Computed values

formula  space group  theory  result
W5AlTa4  No. 123  hybrid DFT (HSE06)  theoretical band gap 0.00 eV
NiRuSc2  No. 225  MS2  density of states within about 0.2 eV of the Fermi level 0.402 states/eV per atom; mean Fermi velocity 4.352 10⁵ m/s
Hg2SnSiBi4  I-4  MACE-MPA-0 (machine-learned potential)  volume 38.1 Å³ per atom
YBaF5  No. 123  HLE16  mean electronic relative permittivity 2.309; long-wavelength refractive index (mean over directions) 1.520; birefringence (extraordinary less ordinary index) -0.037